Computed values

ordered Ge₀.₅Si₀.₅O₂ (Cmmm), at 8 GPa by HSEsol → computed Eg (direct) 5.586 eV
Pb₃CdSTe₃ (Amm2) by DFT-PBEsol (remark: doubtful) → κl,avg (300 K) 1.064 W/mK, direction-averaged lattice contribution to the thermal conductivity at 300 K with every element isotopically pure 1.068 W/mK
marcasite-type RuAs2 (Pnnm), +1% uniaxial strain along [001] by hybrid DFT (HSE06) → computed Eg (direct) 1.534 eV
PdPtH₆ (R-3), +1.6% biaxial strain in the (10-10) plane by r2SCAN+SOC → V/N 8.7 Å³/atom
CuGeNO (Pmc2₁) by DFT-PBEsol → V/N 13.1 Å³/atom
Ba4RhAsBrCl (P2/m), +2% uniaxial strain along [010] by DFT-PBEsol (remark: doubtful) → one-third of the trace of the high-frequency dielectric tensor 7.342, isotropically averaged refractive index n(λ → ∞) 2.710
AgNaCdSiS₄ (I-4) by DFT-PBEsol → V/N 22.6 Å³/atom
ordered In₀.₅Ga₀.₅As₀.₅Sb₀.₅ (P3m1) by DFT (r2SCAN) (remark: without LO-TO splitting) → highest optical phonon frequency at Γ 221 cm-1
ordered Mg₀.₂₅Hg₀.₇₅S₀.₅Te₀.₅ (R3m) by DFT-PBEsol → frequency of the lowest Γ-point optical mode (negative values denote imaginary frequencies) 17.31 cm-1
Fr₂CaH₄ (I4/mmm) by SOGGA → elastic stiffness c13 6.55 GPa, elastic stiffness c33 33.17 GPa, elastic stiffness c44 7.01 GPa, Poisson's ratio (Voigt–Reuss–Hill average) 0.230, polycrystalline longitudinal elastic wave velocity vl 2.493 km s⁻¹, transverse sound velocity vt of the polycrystalline aggregate 1.477 km s⁻¹
Zr4Se7S (Cm) by DFT (LDA) (remark: doubtful: it includes the strain energy of another functional's geometry) → E_mix (ref. ZrS₂ and ZrSe₂, both P63mc) 0.953 meV per atom
PbGe₂SSe₂ (P-3m1) by DFT-PBEsol → incompressibility 62 GPa